First-principles data

monoclinic LiK2Rb2F5 (space group C2/m)
functional: DFT (r2SCAN)
theoretical density: 3.201 g/cc
mean nearest-neighbour distance: 2.383 Å
a-axis length: 12.12 Å
unit cell dimension b: 3.800 Å
c: 9.168 Å
β angle of the conventional unit cell: 120.4 °